First-principles data

1. amorphous TiO$_{2}$ with 4.1 OH/nm², reaction O-H* + HfCl4 → O-HfCl3* + HCl at a full inhibitor layer of ethanol (bound by EtOH + OH* → C2H5O* + H2O; 4.1 per nm²), less one molecule per cell,, 1.46 nm² surface unit cell: HSE06-D3(BJ)//r2SCAN+rVV10 (remark: not checked against measurements; one patch of a glass that a learned potential made) reaction energy (from the separated reactants to the separated products) -0.81 eV
2. H-covered Si$_{0.75}$Ge$_{0.25}$(001) 2×1 surface, epitaxially strained by −1.0% to match Si, reaction SiH2(g) + H* → SiH3* (insertion in a surface bond) at a surface Si atom, surface cell area 2.36 nm²: r2SCAN+rVV10 (remark: not checked against measurements; a structure isn't fully relaxed; one random arrangement of the alloy) reaction energy (from the separated reactants to the product) -2.98 eV
3. the reaction SiOH* → OH* + Si* on W(110): RPBE//rev-vdW-DF2 (remark: not checked against measurements) reaction energy (each species adsorbed separately) 0.19 eV
4. the reaction HCOOH* + Cl* → HCOO* + HCl* on Mo(110): r2SCAN+rVV10//rev-vdW-DF2 (remark: not checked against measurements) reaction energy (each species adsorbed separately) 1.44 eV
5. amorphous HfO2 with 6.7 OH per nm², reaction O-H* + MoO2Cl2 → O-MoO2Cl* + HCl at a full inhibitor layer of trimethoxy(propyl)silane (bound by Si(nPr)(OMe)3 + H* → SiC5H13O2* + CH4O; 2.5 per nm²), less one molecule per cell,, 1.19 nm² cell: optB88-vdW//r2SCAN+rVV10 (remark: not checked against measurements; one patch of a glass that a learned potential made) reaction energy (from the separated reactants to the adsorbed products) -1.21 eV
6. decomposition of surface-bound Ru(CH$_{2}$CHCHCH$_{2}$) to surface-bound Ru(CH$_{2}$CHCHCH) and H on Ru(0001) with 11.8 coadsorbed O atoms per nm², 1.02 nm² surface supercell: r2SCAN+rVV10//rev-vdW-DF2 (remark: this method puts whole depositions too far uphill) reaction energy (each species adsorbed separately) 0.84 eV
7. acac ligand loss from Al(C$_{2}$H$_{5}$)(acac)* to give Al(C$_{2}$H$_{5}$)* and acac* on IrAl(110) with Al/Ir termination, acac: acetylacetonate: optB88-vdW//rev-vdW-DF2 (remark: this method puts whole depositions too far uphill) reaction energy (each species adsorbed separately) 0.97 eV
8. NO_ads → N_ads + O_ads on the (111) surface of rhodium: r2SCAN+rVV10//rev-vdW-DF2 (remark: not checked against measurements; the slab's lower magnetic state isn't used) reaction energy (each species adsorbed separately) -1.19 eV
9. surface reaction CH$_{2}$OH_ads → CHOH_ads + H_ads on single-crystal Pt(111): RPBE//rev-vdW-DF2 (remark: not checked against measurements) reaction energy (each species adsorbed separately) -0.10 eV
10. reaction Ni(Me-amd)* + O* → Ni(CH3NC(CH3)NCH2)* + OH* on Ni(111), Me-amd: N,N'-dimethylacetamidinate: RPBE//rev-vdW-DF2 (remark: this method puts whole depositions too far uphill) reaction energy (each species adsorbed separately) -0.06 eV
11. amorphous Ta$_{2}$O$_{5}$ with 4.7 OH/nm², reaction O-H* + MoF6 → O-MoF5* + HF, 1.27 nm² surface unit cell: HSE06-D3(BJ)//r2SCAN+rVV10 (remark: not checked against measurements; one patch of a glass that a learned potential made; other bonds change too; the slab has a lower form) reaction energy (from the separated reactants to the adsorbed products) -2.06 eV, reaction energy (from the separated reactants to the separated products) -1.62 eV, desorption energy of the gaseous product 0.44 eV
12. reaction Sc(Cp)* → Sc(cyclo[CCHCHCHCH])* + H* on Al/Sc-terminated Al3Sc(111): RPBE//rev-vdW-DF2 (remark: this method puts whole depositions too far uphill) reaction energy (each species adsorbed separately) 0.51 eV
13. reaction IrCp(CO)2* → IrCp(CO)* + CO* on Si-terminated IrSi(011) (axes b < a < c): r2SCAN+rVV10//rev-vdW-DF2 (remark: this method puts whole depositions too far uphill) reaction energy (each species adsorbed separately) -0.25 eV
14. bare GaN(10-10), etch step *GaCl + HCl(g) → *GaCl-Cl + H (on 1 N) (HCl splitting its H-Cl bond; once the site has reacted with 1 HCl), 0.99 nm² cell: HSE06-D3(BJ)//r2SCAN+rVV10 (remark: not checked against measurements; other bonds change too) reaction energy (from the separated reactants to the product) -2.66 eV
15. bare Ir(111), reaction SiH2Cl* → SiH2* + Cl* (further dissociation; following SiH2Cl2 → SiH2Cl* + Cl*; the grafted Si is bonded to two Ir of the surface), 1.02 nm² cell: rev-vdW-DF2//r2SCAN+rVV10 (remark: not checked against measurements; a ligand had already left the adsorbed group, unlike in the equation; the starting fragment isn't quite the equation's) reaction energy 0.06 eV, reaction energy (to the product, at the best site found) -0.06 eV
16. H atom transfer from adsorbed C$_{2}$H$_{2}$ to the Si-terminated NiSi$_{2}$(111) surface, leaving CHC*: rev-vdW-DF2 (remark: not checked against measurements) reaction energy (each species adsorbed separately) 0.86 eV
17. the reaction Co(CH3NC(CH2)NCH3)(Me-amd)* → Co(Me-amd)* + CH3NC(CH2)NCH3* on Si-terminated CoSi2(111), Me-amd: N,N'-dimethylacetamidinate: r2SCAN+rVV10//rev-vdW-DF2 (remark: this method puts whole depositions too far uphill) reaction energy (each species adsorbed separately) -0.54 eV
18. dissociation of adsorbed CH$_{2}$CHC into adsorbed CHCHC and an adsorbed H atom on Al-terminated γ-TiAl(110): optB88-vdW//rev-vdW-DF2 (remark: not checked against measurements) reaction energy (each species adsorbed separately) -0.36 eV
19. H-covered Si(001)-2×1, strained by −3.0% in its plane, reaction H* + H* → H2(g) (recombinative desorption) with one atom from each of two neighbouring top atoms that aren't dimerised (SiH-H and SiH-H), 2.22 nm² cell: ωB97M-V//r2SCAN+rVV10 (remark: not checked against measurements) reaction energy (to the separated products) 0.26 eV, reaction energy (to the adsorbed products, before desorption) 0.21 eV, desorption energy of the gaseous product 0.05 eV
20. the reaction Ti(NH3)I2* → Ti(NH2)I2* + H* on N/Ti-terminated TiN(100): RPBE//rev-vdW-DF2 (remark: this method puts whole depositions too far uphill) reaction energy (each species adsorbed separately) -0.30 eV
21. otherwise clean Si(001)-(2×1) with one P substituent in the nearest equivalent top site unbonded to the site, reaction SiH2* → SiH* + H* (decomposition of an adsorbed fragment; the group's H moves to a surface Si atom that is two bonds from its site) bridging the two atoms of one dimer (Si and Si), surface cell area 2.36 nm²: RPBE//r2SCAN+rVV10 (remark: not checked against measurements) reaction energy -0.11 eV
22. β-phase Si$_{3}$N$_{4}$(0001) covered by 6.0 OH and 6.0 NH per nm², reaction O-H* + Hf(NMe2)4 → O-Hf(NMe2)3* + HNMe2 (Hf(NMe2)4 = tetrakis(dimethylamido)hafnium) at a full inhibitor layer of bis(dimethylamino)dimethylsilane (bound by SiMe2(NMe2)2 + H* → SiC4H12N* + C2H7N; 2.0 per nm²), 1.50 nm² surface unit cell: optB88-vdW//r2SCAN+rVV10 (remark: not checked against measurements; the separated products may be too high; the slab has a lower form) reaction energy (from the separated reactants to the separated products) 0.82 eV
23. amorphous Al$_{2}$O$_{3}$ with 7.2 OH/nm², reaction O-H* + Ru(EtCp)2 → O-Ru(EtCp)* + EtCpH (Ru(EtCp)2 = bis(ethylcyclopentadienyl)ruthenium) at a full inhibitor layer of ethanol (bound by EtOH + OH* → C2H5O* + H2O; 5.4 per nm²), 1.11 nm² surface unit cell: optB88-vdW//r2SCAN+rVV10 (remark: not checked against measurements; one patch of a glass that a learned potential made; the slab has a lower form) reaction energy (from the separated reactants to the separated products) 2.47 eV
24. Si$_{32}$C$_{16}$O$_{48}$H$_{32}$ model of organosilicate glass (SiCOH) in which one bridge in four is CH$_{2}$, reaction Si-C + H2O → Si-OH + H-C of one molecule with one Si-C bond, single typical site: bond length 1.86 Å, Si under attack with 3 O and 1 C neighbors, departing C with 2 H and 2 Si neighbors and angles to the bond of 106°, 109° and 117°: r2SCAN+rVV10 (remark: this method missed its lab check on reaction energies; the glass is a bond-switching model) reaction energy (from the free gas and the empty glass, negative if favourable) -0.35 eV